Simulation summary

Q: What does r2SCAN meta-GGA give for the 13 O atoms (those within 4 Å of the defect) at an O vacancy (charge +2; the missing O was bonded to 2 Ga and 1 Zn; nearest metals Ga at 2.0 Å, Ga at 2.3 Å, Ga at 2.6 Å, Zn at 2.7 Å and In at 3.4 Å) in amorphous oxide with a metal composition of In:Ga:Zn = 1:4:1 (remark: not checked against measurements; a learned potential made the glass; includes a lasting rearrangement of the glass; without the cell's charged background, about 0.2 eV higher per unit of positive charge)?
A: The site-averaged initial-state O 1s CLBE shift relative to the same sites without the defect is 0.27 eV.

Q: What does r2SCAN meta-GGA give for the 12 non-hydroxyl O atoms (those within 4 Å of the defect) at interstitial H (charge +1; as a hydroxyl; nearest metals In at 2.6 Å, Zn at 2.6 Å, In at 2.6 Å, In at 2.7 Å and In at 3.2 Å) in amorphous indium zinc oxide with an atomic In:Zn ratio of 1:1 (remark: not checked against measurements; a learned potential made the glass; without the cell's charged background, about 0.2 eV higher per unit of positive charge)?
A: The site-averaged initial-state O 1s CLBE shift relative to the same sites without the defect is 0.07 eV.

Q: What does r2SCAN meta-GGA give for the 12 O atoms (those within 4 Å of the defect) at an O vacancy holding one H (charge +1; as H on metal; the missing O was bonded to 2 In and 1 Zn; nearest metals In at 2.0 Å, Zn at 2.1 Å, In at 2.1 Å, Zn at 2.9 Å and Ga at 3.6 Å) in amorphous oxide with a metal composition of In:Ga:Zn = 2:1:2 (remark: not checked against measurements; a learned potential made the glass; without the cell's charged background, about 0.2 eV higher per unit of positive charge)?
A: The site-averaged initial-state O 1s CLBE shift relative to the same sites without the defect is 0.22 eV.

Task: estimate the r2SCAN meta-GGA result for the 12 O atoms (those within 4 Å of the defect) at an O vacancy (charge +2; the missing O was bonded to 1 In and 2 Ga; nearest metals In at 2.1 Å, Ga at 2.2 Å, Ga at 2.4 Å, Ga at 3.0 Å and Ga at 3.7 Å) in amorphous indium gallium oxide with an atomic In:Ga ratio of 1:2 (remark: not checked against measurements; a learned potential made the glass; includes a lasting rearrangement of the glass; without the cell's charged background, about 0.2 eV higher per unit of positive charge).
Answer: site-averaged initial-state O 1s CLBE shift relative to the same sites without the defect 0.29 eV